First-principles data

[r2SCAN] CsPt(HF2)F4 [C2, #5]: mean Bader charge (Cs) = 0.96 e, mean Bader charge (Pt) = 2.01 e, mean Bader charge (H) = 0.74 e, mean Bader charge (F) = -0.62 e
[r2SCAN] Y3Cu2Zn [P4/mmm, #123]: mean Bader charge (Y) = 1.50 e, mean Bader charge (Cu) = -1.53 e, mean Bader charge (Zn) = -1.42 e
[r²SCAN+rVV10] K2NaInCl4 [P2/m, #10]: mean Bader charge (K) = 0.85 e, mean Bader charge (Na) = 0.90 e, mean Bader charge (In) = 0.76 e, mean Bader charge (Cl) = -0.84 e
[r2SCAN] Li2CaHgCl6 [R3]: mean Bader charge (Li) = 0.92 e, mean Bader charge (Ca) = 1.61 e, mean Bader charge (Hg) = 0.99 e, mean Bader charge (Cl) = -0.74 e
[r²SCAN+rVV10] SnO [Pca21, #29]: mean Bader charge (Sn) = 1.33 e, mean Bader charge (O) = -1.33 e
[r2SCAN] CaEuRh2In4 [Amm2]: mean Bader charge (Ca) = 1.37 e, mean Bader charge (Eu) = 1.27 e, mean Bader charge (Rh) = -1.22 e, mean Bader charge (In) = -0.05 e
[r2SCAN] MoMnIrSi [F-43m, #216]: mean Bader charge (Mo) = 0.31 e, mean Bader charge (Mn) = 0.68 e, mean Bader charge (Ir) = -1.35 e, mean Bader charge (Si) = 0.36 e
[r2SCAN] V3Ir5 [Amm2, #38]: mean Bader charge (V) = 1.25 e, mean Bader charge (Ir) = -0.75 e
[r²SCAN+rVV10] C16H14FeN6S4 [P-1, #2]: mean Bader charge (Fe) = 1.44 e, mean Bader charge (C) = 0.25 e, mean Bader charge (N) = -1.42 e, mean Bader charge (H) = 0.17 e, mean Bader charge (S) = 0.16 e
[r²SCAN+rVV10] TaWTe4 [Cm, #8]: mean Bader charge (Ta) = 1.21 e, mean Bader charge (W) = 0.54 e, mean Bader charge (Te) = -0.44 e
[r2SCAN] SrYNi2P2 [P63/mmc, #194]: mean Bader charge (Sr) = 1.37 e, mean Bader charge (Y) = 1.80 e, mean Bader charge (Ni) = -0.36 e, mean Bader charge (P) = -1.23 e
[r²SCAN+rVV10] ScP2S6 [R3, #146]: mean Bader charge (Sc) = 1.87 e, mean Bader charge (P) = 1.43 e, mean Bader charge (S) = -0.79 e